Simulation summary

We ran HSE06 at r²SCAN's lattice on a silicon antisite on the carbon site next to a silicon antisite on the carbon site in 4H-SiC (4H host, defect with charge 0 and Cs point-group symmetry) and found that its ⟨d(Si–Si)⟩ over 4 Si neighbors of the defect Si is 2.151 Å.